{"compound": "Tl2O", "space_group": "P-3m1, #164", "system": "carriers: holes", "method": "a calculation of masses (PBEsol's bands fitted to HSE06's, with spin-orbit coupling)", "avg. m_h* at the HSE06 level [m_e]": 0.19, "hole mass m_h along the lowest-mass direction with the HSE06 hybrid functional [m_e]": 0.19, "maximum effective mass of holes over all directions with the HSE06 hybrid functional [m_e]": 0.19, "hole density-of-states effective mass (HSE06) [m_e]": 1.46, "assured hole DOS mass m_dh calculated with the HSE06 hybrid functional [m_e]": 1.46, "N_v*K* for holes (HSE06)": 21.8}
{"compound": "Li2CuBr2Cl", "space_group": "Cmc21, #36", "method": "r2SCAN+rVV10, at 0 K, by one route", "spontaneous polarisation [μC cm⁻²]": 29.1}